An atomically thin sheet of HfSeTe (at the lattice parameters of MoSeTe) was studied in DFT (PBEsol), where its mean nearest-neighbour distance equals 2.665 Å, its distance between the outermost atomic planes equals 4.104 Å and its mean distance d_avg of the 8 nearest atoms from the Hf site equals 2.865 Å.

TiHfSi2 [Pmm2] (on the lattice of TiTaSi2) was studied in DFT (PBEsol), where its mean nearest-neighbour distance equals 2.584 Å and its mean distance d_avg of the 12 nearest atoms from the Hf site equals 2.790 Å.

Within DFT (PBEsol), HgSnN₂ [#160] (+2.4% [11-20] uniaxial strain, lateral dimensions fixed) is found to have a mean nearest-neighbour distance of 2.117 Å, a min. N–1NN distance of 2.034 Å and a longest N bond length in the first coordination shell of 2.404 Å.

Ca₆As₂Cl₃Br₃ [#47] (under biaxial strain of -4.5% in the (001) plane, other dimensions fixed) was studied in DFT (PBEsol), where its mean nearest-neighbour distance equals 2.740 Å, its min. Br–1NN distance equals 2.733 Å and its longest Br bond length in the first coordination shell equals 2.894 Å.